First-principles data

The band of the Si-O stretch of O bonded to Ga and Si (one mode per cell) at the reacting site after the step O-SiMe3* + GaMe3 → O-GaMe2* + SiMe4 (earlier: SiMe3(NMe2) binds at O-H and loses NMe2 as HNMe2) on α-cristobalite SiO2(101) with 4.9 single silanols per nm² (1.6 nm² cell) was studied in PBEsol (remark: not checked against measurements; the product may have lower forms; rough, from few k-points), where its absolute IR intensity A per cell (E ∥ surface, both directions summed) equals 150 km/mol.

The band of the bend of NH bonded to two Si (mixed with the antisymmetric Si-N stretch of NH bonded to two Si; one mode per cell) at the reacting site after the step O-H* + Hf(NMe2)4 → O-Hf(NMe2)3* + HNMe2 on β-Si3N4(0001) covered with OH (6.0 nm⁻²) and NH (6.0 nm⁻²) (lateral cell size 1.5 nm²) was studied in rev-vdW-DF2 (remark: not checked against measurements; the product may have lower forms), where its infrared intensity I⊥ (per cell, field perpendicular to the surface plane) equals 1.8 km/mol.

The band of the Si-Si stretch of SiH3 bonded to Si (mixed with the motion of the slab's own bonds; one mode per cell) at the reacting site after the step SiH3Cl(g) → SiH3* + Cl* (at the two atoms of one dimer (bare Si and bare Si)) on Si(001)-2×1 with adsorbed H on all spectator sites (lateral cell size 2.4 nm²) was studied in rev-vdW-DF2 (remark: not checked against measurements; the product may have lower forms), where its infrared intensity I⊥ (per cell, field perpendicular to the surface plane) equals 0.0 km/mol.